Simulation summary

LAK on r2SCAN geometries run on a-InGaZnO4 at a low density of 5.53 g/cm³, O atom (bonded to 2 In and 1 Ga; 2.54 Å from the defect) at an O vacancy holding one H (charge +1; as H on metal; the missing O was bonded to 1 In, 1 Ga and 1 Zn; nearest metals Ga at 1.7 Å, Zn at 2.0 Å, In at 2.3 Å, Ga at 2.8 Å and Ga at 3.3 Å) (remark: such values missed their lab check; a learned potential made the glass; includes a lasting rearrangement of the glass) finished: ¹⁷O quadrupolar coupling constant C_Q = 5.38 MHz